Calculated properties

With HSE06, of the electrons alone, at long wavelengths, we obtain for Ba2HfTiO6 (space group P4mm) a linear birefringence of 0.051 and a RI of 2.106.
Calculations on O$_5$Y$_2$Zr (space group P2$_1$/c) with r2SCAN, of the electrons alone, at long wavelengths yield a linear birefringence of 0.085 and a RI of 2.051.
Calculations on BiO$_5$SrV (space group P$\bar{1}$) with r2SCAN, of the electrons alone, at long wavelengths yield a linear birefringence of 0.194 and a RI of 2.016.
Calculations on thortveitite-type O$_7$P$_2$Zn$_2$ with HSE06, of the electrons alone, at long wavelengths yield a linear birefringence of 0.027 and a RI of 1.709.
Calculations on GaLuO$_3$ (space group P6$_3$cm) with r2SCAN, of the electrons alone, at long wavelengths yield a linear birefringence of 0.006 and a RI of 1.991.
With PBEsol+U, on the structure from r2SCAN+U, of the electrons alone, at long wavelengths, we obtain for CoO$_6$TeZn$_2$ (space group C2/c) a linear birefringence of 0.110 and a RI of 2.137.
With r2SCANh, of the electrons alone, at long wavelengths, we obtain for Cs$_3$IO$_5$ (space group P4/nmm) a linear birefringence of 0.062 and a RI of 1.682.
With r2SCANh, of the electrons alone, at long wavelengths, we obtain for AlInN$_2$ (space group Pna2$_1$) a linear birefringence of 0.061 and a RI of 2.283.
Calculations on Al$_7$InN$_8$ (space group Cm) with r2SCANh, of the electrons alone, at long wavelengths yield a linear birefringence of 0.042 and a RI of 2.085.
Calculations on Bi$_2$O$_9$Sc$_4$ (space group P1) with r2SCANh, of the electrons alone, at long wavelengths yield a linear birefringence of 0.098 and a RI of 2.075.
Calculations on Mg2Si2As3P (space group C2) with r2SCANh, of the electrons alone, at long wavelengths yield a linear birefringence of 0.060 and a RI of 2.835.
With HSE06, of the electrons alone, at long wavelengths, we obtain for AgInO$_8$W$_2$ (space group P2/c) a linear birefringence of 0.105 and a RI of 2.079.
Calculations on thortveitite-type As$_2$Cd$_2$O$_7$ (space group C2/m) with r2SCANh, of the electrons alone, at long wavelengths yield a linear birefringence of 0.041 and a RI of 1.803.
Calculations on LaLuO3 (space group Pnma) with r2SCAN, of the electrons alone, at long wavelengths yield a linear birefringence of 0.054 and a RI of 2.085.
With r2SCANh, of the electrons alone, at long wavelengths, we obtain for BaLu$_2$O$_4$ (space group Pnma) a linear birefringence of 0.028 and a RI of 1.979.
Calculations on F$_5$GaMg (space group C2/c) with r2SCAN0, of the electrons alone, at long wavelengths yield a linear birefringence of 0.012 and a RI of 1.401.
With r2SCAN+U, of the electrons alone, at long wavelengths, we obtain for Sr2BiVO6 (space group Cmc21) a linear birefringence of 0.159 and a RI of 1.907.
Calculations on CuS$_8$Sc$_5$ (space group F$\bar{4}$3m) with r2SCAN, of the electrons alone, at long wavelengths yield a linear birefringence of 0.000 and a RI of 2.704.
With HSE06, on the structure from r2SCAN+U, of the electrons alone, at long wavelengths, we obtain for LaMo2O6 (space group P21) a linear birefringence of 0.437 and a RI of 2.265.
With HSE06, on the structure from r2SCAN+U, of the electrons alone, at long wavelengths, we obtain for zircon-type CrO$_4$Tb a linear birefringence of 0.217 and a RI of 2.017.
With r2SCANh, of the electrons alone, at long wavelengths, we obtain for K$_4$NaO$_{15}$Ta$_5$ (space group Pmm2) a linear birefringence of 0.011 and a RI of 2.128.
With r2SCANh, of the electrons alone, at long wavelengths, we obtain for HgLiO$_4$P (space group P$\bar{4}$2$_1$m) a linear birefringence of 0.139 and a RI of 1.776.
With r2SCANh, of the electrons alone, at long wavelengths, we obtain for hexagonal ErGaO$_3$ a linear birefringence of 0.005 and a RI of 1.930.
Calculations on ilmenite-type ZnTiO3 (space group R-3) with PBE0, of the electrons alone, at long wavelengths yield a linear birefringence of 0.196 and a RI of 2.178.
With HSE06, on the structure from r2SCAN+U, of the electrons alone, at long wavelengths, we obtain for O$_7$W$_2$Y$_2$ (space group C2/m) a linear birefringence of 0.133 and a RI of 2.484.
Calculations on Al$_2$GeN$_4$Zn (space group I$\bar{4}$2m) with r2SCANh, of the electrons alone, at long wavelengths yield a linear birefringence of 0.001 and a RI of 2.158.
Calculations on Ag$_2$CdSe$_4$Si (space group I$\bar{4}$2m) with r2SCANh, of the electrons alone, at long wavelengths yield a linear birefringence of 0.019 and a RI of 2.558.
With r2SCAN, of the electrons alone, at long wavelengths, we obtain for O$_6$Sn$_3$W (space group P1) a linear birefringence of 0.176 and a RI of 1.975.
Calculations on CaO$_4$Sr (space group C2/m) with r2SCANh, of the electrons alone, at long wavelengths yield a linear birefringence of 0.076 and a RI of 1.745.
With PBE0, of the electrons alone, at long wavelengths, we obtain for Hf$_3$O$_8$Sr$_2$ (space group C2/m) a linear birefringence of 0.147 and a RI of 1.830.
Calculations on CdGeN$_2$ (space group Pna2$_1$) with r2SCAN, of the electrons alone, at long wavelengths yield a linear birefringence of 0.039 and a RI of 2.469.
With PBE0, of the electrons alone, at long wavelengths, we obtain for GeHfO$_5$Sr (space group C2/c) a linear birefringence of 0.056 and a RI of 1.822.